[r2SCAN meta-GGA] GaN4 (C2/m): mean distance d_avg of the 6 nearest atoms from the Ga site = 2.068 Å
[r2SCAN meta-GGA] Ga3Te2Se2 (C2/m): mean distance d_avg of the 6 nearest atoms from the Ga site = 2.767 Å
[HSE06 hybrid DFT] yttrium gallium indium nitride Y3Ga3In2N8 (P2/m): mean distance d_avg of the 6 nearest atoms from the Ga site = 2.322 Å
[r2SCAN meta-GGA] yttrium gallium nitride YGaN2 (C2/m): mean distance d_avg of the 6 nearest atoms from the Ga site = 2.269 Å
[r2SCAN meta-GGA] GeGa2S4 (C2/m): mean distance d_avg of the 6 nearest atoms from the Ga site = 2.513 Å
[DFT (PBEsol)] Ga2Si2O7 (C2/m): mean distance d_avg of the 6 nearest atoms from the Ga site = 2.010 Å
[r2SCAN meta-GGA] Ga4GeSe3 (P2/c): mean distance d_avg of the 6 nearest atoms from the Ga site = 2.723 Å
[r2SCAN meta-GGA] Ga4Se3S2 (C2/m): mean distance d_avg of the 6 nearest atoms from the Ga site = 2.625 Å